At the PBEsol level, AsAl2BN4 in Cm (at 6 GPa) shows a reciprocal of the direction-averaged inverse hole effective mass of 0.978 m₀.
At the PBEsol level, InTaN$_{2}$O in C2/m, #12 (at 6 GPa) shows a reciprocal of the direction-averaged inverse hole effective mass of 0.367 m₀.
At the TASK level, HfSnSi$_{2}$O$_{8}$ in Pmmm, #47 shows a reciprocal of the direction-averaged inverse hole effective mass of 1.729 m₀.
Experimentally, C (diamond, Fd-3m) at ambient pressure has a hole mass of 0.75 m_e (298 K). At the PBEsol+D3 level, lonsdaleite (C) in P63/mmc (at 2 GPa) shows a reciprocal of the direction-averaged inverse hole effective mass of 0.454 m₀.
At the LDA level, Sr3MgPtO6 in R-3c (-0.8% uniaxial strain along [1-100]) (remark: doubtful: the differences between the cells may be largely numerical noise or rounding) shows a reciprocal of the direction-averaged inverse hole effective mass of 1.681 m₀.
According to rev-vdW-DF2, Pb4SSe3 in Pmm2 (started as Pmm2) (remark: doubtful) has a reciprocal of the direction-averaged inverse hole effective mass of 0.124 m₀.
At the PBEsol level, Cd$_{3}$MgSn$_{2}$O$_{8}$ in Pm, #6 (+1% biaxial strain in the (100) plane) (remark: doubtful) shows a reciprocal of the direction-averaged inverse hole effective mass of 3.128 m₀.
At the GLLB-SC level, Pb$_{2}$TiHfO$_{6}$ in P4/mmm, #123 shows a reciprocal of the direction-averaged inverse hole effective mass of 0.585 m₀.
According to PBEsol, YNbO4 in P21 (+2.25% uniaxial strain along [001]) has a reciprocal of the direction-averaged inverse hole effective mass of 1.844 m₀, a ΔE vs. the undeformed cell of 3.205 meV/atom and a uniaxial stress σ (positive in tension) of 3.946 GPa.
According to r2SCAN+rVV10, W$_{3}$MoSSe$_{7}$ in P3m1, #156 (+2% biaxial strain in the (0001) plane, other dimensions held) has a reciprocal of the direction-averaged inverse hole effective mass of 0.864 m₀.
According to PBEsol, In$_{2}$Ga$_{5}$AlP$_{8}$ in P3m1, #156 has a reciprocal of the direction-averaged inverse hole effective mass of 0.324 m₀.
At the PBEsol level, a sheet of In4S2SeTe (uniaxial ΔL/L0 = +2% along the in-plane direction orthogonal to a shortest lattice vector) shows a reciprocal of the direction-averaged inverse hole effective mass of 0.291 m₀.
At the GFN1-xTB (tight binding) level, SnSi4Ge5 in I-4 (-1% uniaxial strain along [100]) shows a reciprocal of the direction-averaged inverse hole effective mass of 0.218 m₀, a ΔE vs. the undeformed cell of 0.594 meV/atom and a uniaxial stress σ (positive in tension) of -0.784 GPa.
At the PBE level, Li$_{4}$SnS$_{3}$O in Cmc2$_{1}$, #36 shows a reciprocal of the direction-averaged inverse hole effective mass of 0.997 m₀.
At the RPBE level, ScGa$_{2}$BP$_{4}$ in Pm, #6 (at 4 GPa) shows a reciprocal of the direction-averaged inverse hole effective mass of 0.650 m₀.
According to WC, dolomite-type MgCdC$_{2}$O$_{6}$ (remark: doubtful) has a reciprocal of the direction-averaged inverse hole effective mass of 2.916 m₀.
According to PBEsol, AlNbC$_{2}$ in P6$_{3}$mc, #186 (on the lattice of GaNbC2) has a reciprocal of the direction-averaged inverse hole effective mass of 0.788 m₀.
At the revPBE level, ordered In$_{0.5}$Al$_{0.5}$N in P3m1, #156 (+1% biaxial strain in the (0001) plane) shows a reciprocal of the direction-averaged inverse hole effective mass of 0.413 m₀.
At the PBE+D3(BJ) level, SnSiO4 in P2 shows a reciprocal of the direction-averaged inverse hole effective mass of 6.468 m₀.
At the PBE+D3(BJ) level, HfCl$_{4}$ in P2/c, #13 (remark: doubtful) shows a reciprocal of the direction-averaged inverse hole effective mass of 1.786 m₀.
At the PBE level, Rb$_{5}$NaSe$_{3}$ in P$\bar{6}$2m, #189 (remark: doubtful) shows a reciprocal of the direction-averaged inverse hole effective mass of 0.774 m₀.
At the LAK level, MgLa$_{2}$SiO$_{6}$ in P4/mmm, #123 shows a reciprocal of the direction-averaged inverse hole effective mass of 1.314 m₀.
According to LDA, GaAl$_{2}$As$_{3}$ in Imm2, #44 (at 1.5 GPa) has a reciprocal of the direction-averaged inverse hole effective mass of 0.196 m₀.
At the LDA level, RbBiF6 in R-3 (remark: doubtful) shows a reciprocal of the direction-averaged inverse hole effective mass of 4.061 m₀.
At the LDA level, HfSi$_{3}$O$_{8}$ in P2, #3 (-1.5% biaxial strain in the (001) plane) (remark: doubtful) shows a reciprocal of the direction-averaged inverse hole effective mass of 1.849 m₀.
At the PBE level, CsCuO$_{2}$ in Cmcm, #63 (-1.5% biaxial strain in the (001) plane) (remark: doubtful) shows a reciprocal of the direction-averaged inverse hole effective mass of 3.276 m₀.
At the r2SCAN level, YGa$_{3}$InN$_{5}$ in Imm2, #44 shows a reciprocal of the direction-averaged inverse hole effective mass of 0.541 m₀.
According to PBEsol, MgInGaO$_{4}$ in Imma, #74 has a reciprocal of the direction-averaged inverse hole effective mass of 1.342 m₀, a Hill-averaged shear modulus G$_{H}$ of 67.14 GPa, an aggregate Young's modulus Y (VRH) of 176.0 GPa, a Poisson's ratio (Hill) of 0.311 and a longitudinal sound speed in the polycrystalline material of 6.630 km/s.
At the r2SCAN+rVV10 level, SnGeSTe in R3m, #160 (+3.38% shear strain between [1-100] and [0001]) shows a reciprocal of the direction-averaged inverse hole effective mass of 0.102 m₀, a ΔE vs. the undeformed cell of 3.186 meV/atom and a shearing stress of 1.155 GPa.
At the AM05 level, KCuCl$_{2}$ in P4/mmm, #123 (remark: doubtful) shows a reciprocal of the direction-averaged inverse hole effective mass of 1.504 m₀.
At the PBEsol level, Na$_{2}$LiS$_{3}$ in Amm2, #38 shows a reciprocal of the direction-averaged inverse hole effective mass of 0.871 m₀.
According to GFN1-xTB (tight binding), ordered MoS$_{1.5}$Se$_{0.5}$ in C2/m, #12 (+1.6% biaxial strain in the (100) plane, other dimensions held) has a reciprocal of the direction-averaged inverse hole effective mass of 1.238 m₀.